DFT-r2SCAN run on trigonal MnNi₃Ga₂ [P3̄m1], (101̄0) surface, 7.0 Å film finished: work function = 4.70 eV
MVS run on trigonal ZrNbAlC [P3̄m1], (101̄0) surface, 8.3 Å film finished: work function = 3.98 eV
DFT-HSE06 run on BaGa3Al [I4mm], (100) surface, 13.6 Å film finished: work function = 3.49 eV
optPBE-vdW run on Mn3Rh, (111) film, about 8 Å thick, with Ir for the outermost Mn finished: work function = 5.32 eV
BEEF-vdW run on BaAlGeF [P4/nmm], (101) surface, 15.5 Å film finished: work function = 2.52 eV
DFT-r2SCAN run on tetragonal SrCuNiP₂ [I4̄m2], (100) surface, 6.0 Å film finished: work function = 3.56 eV
DFT-r2SCAN run on tetragonal WPtNi [I4mm], (100) surface, 6.8 Å film finished: work function = 4.75 eV
r2SCAN+SOC run on monoclinic LaGa₃ [C2/m], (001) surface, 13.9 Å film finished: work function = 3.89 eV
DFT-r2SCAN run on monoclinic Nb₂Ti₃C₅ [C2/m], (110) surface, 8.7 Å film finished: work function = 3.48 eV
DFT-r2SCAN run on Sc₃Ta₂NbC₆, thin (010)-oriented layer, about 14 Å thick ({11-20} on the underlying hexagonal axes), with Y for the outermost Sc finished: work function = 3.19 eV
HSEsol run on tetragonal HfPtNiZn [I4̄m2], (100) surface, 5.9 Å film finished: work function = 4.18 eV
DFT-HSE06 run on monoclinic ZrTaC [C2/m], (110) surface, 12.1 Å film finished: work function = 2.87 eV